| Compound | Theory | Remark | Result |
|---|---|---|---|
| TlBr(110) [Pm-3m]/SrTiO3(110) [Pm-3m] | r2SCAN+rVV10 | - | work of separation 0.842 J/m²; shortest distance across 2.78 Å; interface dipole -0.400 eV |
| Pm-3m PrHg(100) on Pm-3m CsPbBr3(100), fit 2 | r2SCAN+rVV10 | this method failed a lab check: work of separation | work of separation 1.78 J/m² |